DFT results

compound	case	method	remark	result
InGaZnO4 (amorphous)	O atom (bonded to 2 In and 2 Zn; 3.27 Å from the defect) at an O vacancy (charge +2; the missing O was bonded to 2 In, 1 Ga and 1 Zn; nearest metals Ga at 2.1 Å, In at 2.4 Å, Zn at 2.6 Å, In at 2.8 Å and Zn at 3.2 Å)	LAK on r²SCAN geometries	such values missed their lab check; a learned potential made the glass; includes a lasting rearrangement of the glass	C_Q(¹⁷O) 2.09 MHz
amorphous In-Ga-O with In:Ga = 1:2	O atom (bonded to 1 In and 3 Ga; 3.11 Å from the defect) at an O vacancy holding one H (charge +1; as H on metal; the missing O was bonded to 1 In and 2 Ga; nearest metals Ga at 1.9 Å, Ga at 2.0 Å, In at 2.3 Å, In at 3.3 Å and Ga at 3.5 Å)	r2SCAN meta-GGA	such values missed their lab check; a learned potential made the glass	C_Q(¹⁷O) 1.90 MHz; quadrupolar asymmetry parameter ηQ 0.50
amorphous In-Ga-Zn oxide (In:Ga:Zn = 2:1:3)	O atom (bonded to 1 In and 2 Zn; to 2 In and 2 Zn without the defect; 3.15 Å from the defect) at an O vacancy (charge 0; the missing O was bonded to 1 In, 1 Ga and 2 Zn; nearest metals Zn at 1.7 Å, In at 1.7 Å, Ga at 2.0 Å, Zn at 2.4 Å and Zn at 3.5 Å)	LAK on r²SCAN geometries	such values missed their lab check; a learned potential made the glass; it may ionize in a larger cell; includes a lasting rearrangement of the glass	C_Q(¹⁷O) 3.72 MHz
amorphous Ga-Zn-O with Ga:Zn = 2:1	O atom (bonded to 3 Ga; 3.67 Å from the defect) at an O vacancy (charge +2; the missing O was bonded to 3 Ga; nearest metals Ga at 2.2 Å, Ga at 2.2 Å, Ga at 2.8 Å, Ga at 3.3 Å and Zn at 3.4 Å)	HSE06 on r²SCAN geometries	such values missed their lab check; a learned potential made the glass; includes a lasting rearrangement of the glass	C_Q(¹⁷O) 4.88 MHz
amorphous In-Ga-Zn-O (In:Ga:Zn = 2:1:2)	O atom (bonded to 1 In and 3 Zn; 3.65 Å from the defect) at an O vacancy (charge +2; the missing O was bonded to 2 In and 2 Zn; nearest metals In at 2.4 Å, Zn at 2.7 Å, In at 2.8 Å, Zn at 3.2 Å and In at 3.6 Å)	HSE06 on r²SCAN geometries	such values missed their lab check; a learned potential made the glass; includes a lasting rearrangement of the glass	C_Q(¹⁷O) 2.94 MHz
amorphous In-Ga-Zn-O (In:Ga:Zn = 1:1:2)	O atom (bonded to 1 In and 2 Ga; 1.74 Å from the defect) at interstitial H (charge +1; as a hydroxyl; nearest metals Zn at 2.3 Å, Zn at 2.5 Å, Ga at 2.5 Å, In at 2.9 Å and Ga at 3.0 Å)	LAK on r²SCAN geometries	such values missed their lab check; a learned potential made the glass	C_Q(¹⁷O) -3.73 MHz
amorphous In-Zn-O with In:Zn = 1:5	O atom (neighbours Zn at 2.00 Å (which has 4 O), Zn at 2.00 Å (3 O), Zn at 2.03 Å (4 O), In at 2.19 Å (6 O); 2.61 Å from the defect) at interstitial H (charge -1; as H on metal; nearest metals Zn at 1.7 Å, Zn at 1.7 Å, In at 2.7 Å, In at 3.0 Å and Zn at 3.0 Å)	r2SCAN meta-GGA	such values missed their lab check; a learned potential made the glass; usually not the lowest form at this charge	C_Q(¹⁷O) 1.95 MHz; quadrupolar asymmetry parameter ηQ 0.74
amorphous In-Ga-Zn oxide (In:Ga:Zn = 4:1:1)	O atom (bonded to 1 In and 2 Ga; 2.62 Å from the defect) at an O vacancy holding one H (charge -1; as H on metal; the missing O was bonded to 4 In; nearest metals Ga at 1.7 Å, In at 1.7 Å, In at 1.8 Å, In at 3.2 Å and Zn at 3.6 Å)	HSE06 on r²SCAN geometries	such values missed their lab check; a learned potential made the glass; it may ionize in a larger cell; metals trap two of the electrons, and in HSE06 such forms are almost never as stable as charge +1	C_Q(¹⁷O) 5.51 MHz
amorphous In-Ga-Zn oxide (In:Ga:Zn = 2:1:1)	O atom (bonded to 1 In, 1 Ga and 1 Zn at 1.84 to 2.12 Å) (the higher in coupling of 2 such), defect-free, quenched sample 5	r2SCAN meta-GGA	such values missed their lab check; a learned potential made the glass	C_Q(¹⁷O) 5.68 MHz; quadrupolar asymmetry parameter ηQ 0.76
amorphous In-Ga-Zn-O (In:Ga:Zn = 1:1:4)	O atom (bonded to 1 In, 1 Ga and 2 Zn; 2.60 Å from the defect) at an O vacancy holding two H (charge 0; as two H on metals; the missing O was bonded to 1 In and 3 Zn; nearest metals Zn at 1.9 Å, Zn at 2.1 Å, Zn at 2.3 Å, In at 2.6 Å and Zn at 3.1 Å)	r2SCAN meta-GGA	such values missed their lab check; a learned potential made the glass; the sign means little, as η is near 1	C_Q(¹⁷O) 2.91 MHz; quadrupolar asymmetry parameter ηQ 0.98
amorphous In-Ga-Zn-O (In:Ga:Zn = 3:1:2)	O atom (bonded to 3 In and 1 Zn at 2.13 to 2.22 Å), no defects, quench #7	r²SCAN with semicore states	such values missed their lab check; a learned potential made the glass	C_Q(¹⁷O) 4.17 MHz
amorphous Ga2O3	O atom (bonded to 2 Ga; 2.69 Å from the defect) at interstitial H (charge -1; as a hydroxyl; nearest metals Ga at 2.4 Å, Ga at 2.5 Å, Ga at 2.5 Å, Ga at 2.6 Å and Ga at 2.9 Å)	r2SCAN meta-GGA	such values missed their lab check; a learned potential made the glass; metals trap two of the electrons, and in HSE06 such forms are almost never as stable as charge +1	C_Q(¹⁷O) 5.14 MHz; quadrupolar asymmetry parameter ηQ 0.38
amorphous In-Ga-O with In:Ga = 2:1	O atom (bonded to 3 In and 1 Ga at 1.96 to 2.27 Å), no defects, quench #2	r2SCAN meta-GGA	such values missed their lab check; a learned potential made the glass	C_Q(¹⁷O) -2.40 MHz; quadrupolar asymmetry parameter ηQ 0.48
amorphous Ga-Zn oxide (Ga:Zn = 1:2)	O atom (bonded to 1 Ga and 3 Zn; 3.58 Å from the defect) at interstitial H (charge -1; as a hydroxyl; nearest metals Zn at 2.5 Å, Zn at 2.7 Å, Zn at 2.8 Å, Ga at 2.9 Å and Ga at 3.0 Å)	LAK on r²SCAN geometries	such values missed their lab check; a learned potential made the glass; it may ionize in a larger cell; metals trap two of the electrons, and in HSE06 such forms are almost never as stable as charge +1	C_Q(¹⁷O) -1.71 MHz
amorphous In-Ga oxide (In:Ga = 1:5)	O atom (bonded to 3 Ga at 1.82 to 2.01 Å), defect-free, quenched sample 2	HSE06 on r²SCAN geometries	such values missed their lab check; a learned potential made the glass; the sign means little, as η is near 1	C_Q(¹⁷O) 4.61 MHz
amorphous In-Ga-Zn-O (In:Ga:Zn = 1:3:2)	O atom (bonded to 1 In, 1 Ga and 2 Zn; 2.63 Å from the defect) at interstitial H (charge -1; as H on metal; nearest metals Zn at 1.7 Å, Zn at 1.7 Å, Zn at 2.4 Å, Zn at 3.1 Å and In at 3.1 Å)	LAK on r²SCAN geometries	such values missed their lab check; a learned potential made the glass; usually not the lowest form at this charge	C_Q(¹⁷O) 1.49 MHz
amorphous Ga-Zn-O with Ga:Zn = 5:1	O atom (bonded to 3 Ga; 3.71 Å from the defect) at interstitial H (charge -1; as a hydroxyl; nearest metals Ga at 2.4 Å, Ga at 2.4 Å, Zn at 2.9 Å, Ga at 2.9 Å and Ga at 3.3 Å)	HSE06 on r²SCAN geometries	such values missed their lab check; a learned potential made the glass; metals trap two of the electrons, and in HSE06 such forms are almost never as stable as charge +1	C_Q(¹⁷O) 4.96 MHz
amorphous In-Zn-O with In:Zn = 1:3	O atom (bonded to 4 Zn at 1.93 to 2.03 Å), no defects, quench #3	r2SCAN meta-GGA	such values missed their lab check; a learned potential made the glass	C_Q(¹⁷O) 2.66 MHz; quadrupolar asymmetry parameter ηQ 0.14
amorphous In-Ga-Zn-O (In:Ga:Zn = 4:2:3)	O atom (bonded to 2 In and 1 Ga; 3.73 Å from the defect) at an O vacancy holding one H (charge -1; as H on metal; the missing O was bonded to 3 In; nearest metals In at 1.4 Å, In at 2.1 Å, In at 2.3 Å, Zn at 2.9 Å and Zn at 3.3 Å)	r2SCAN meta-GGA	such values missed their lab check; a learned potential made the glass; it may ionize in a larger cell; metals trap two of the electrons, and in HSE06 such forms are almost never as stable as charge +1	C_Q(¹⁷O) 4.93 MHz; quadrupolar asymmetry parameter ηQ 0.53
amorphous In-Ga-O with In:Ga = 1:1	O atom (bonded to 1 In and 2 Ga; 3.44 Å from the defect) at interstitial H (charge -1; as a hydroxyl; nearest metals Ga at 2.5 Å, In at 2.7 Å, Ga at 2.8 Å, In at 3.1 Å and Ga at 3.3 Å)	r2SCAN meta-GGA	such values missed their lab check; a learned potential made the glass; it may ionize in a larger cell; metals trap two of the electrons, and in HSE06 such forms are almost never as stable as charge +1; includes a lasting rearrangement of the glass	C_Q(¹⁷O) 4.89 MHz; quadrupolar asymmetry parameter ηQ 0.38
amorphous In-Ga oxide (In:Ga = 3:1)	O atom (bonded to 2 In and 1 Ga; to 3 In and 1 Ga without the defect; 2.02 Å from the defect) at interstitial H (charge -1; as a hydroxyl; nearest metals In at 2.5 Å, In at 2.7 Å, In at 2.7 Å, In at 2.7 Å and In at 2.8 Å)	r2SCAN meta-GGA	such values missed their lab check; a learned potential made the glass; it may ionize in a larger cell; metals trap two of the electrons, and in HSE06 such forms are almost never as stable as charge +1	C_Q(¹⁷O) 4.01 MHz; quadrupolar asymmetry parameter ηQ 0.23
amorphous In-Zn oxide (In:Zn = 1:1)	O atom (bonded to 2 In and 2 Zn; 3.37 Å from the defect) at interstitial H (charge -1; as H on metal; nearest metals Zn at 1.7 Å, In at 1.8 Å, In at 3.1 Å, Zn at 3.1 Å and In at 3.3 Å)	LAK on r²SCAN geometries	such values missed their lab check; a learned potential made the glass; usually not the lowest form at this charge; includes a lasting rearrangement of the glass; the sign means little, as η is near 1	C_Q(¹⁷O) 3.09 MHz
amorphous In-Ga-Zn-O (In:Ga:Zn = 1:3:6)	O atom (bonded to 2 In and 2 Zn; 3.18 Å from the defect) at interstitial H (charge -1; as a hydroxyl; nearest metals Zn at 2.4 Å, Zn at 2.4 Å, Zn at 2.6 Å, Zn at 2.7 Å and In at 2.7 Å)	r2SCAN meta-GGA	such values missed their lab check; a learned potential made the glass; it may ionize in a larger cell; metals trap two of the electrons, and in HSE06 such forms are almost never as stable as charge +1	C_Q(¹⁷O) 1.19 MHz; quadrupolar asymmetry parameter ηQ 0.44
In2O3 (amorphous)	O atom (bonded to 4 In; 3.03 Å from the defect) at an O vacancy (charge +2; the missing O was bonded to 3 In; nearest metals In at 2.4 Å, In at 2.6 Å, In at 2.8 Å, In at 3.8 Å and In at 3.9 Å)	r2SCAN meta-GGA	such values missed their lab check; a learned potential made the glass	C_Q(¹⁷O) -3.96 MHz; quadrupolar asymmetry parameter ηQ 0.48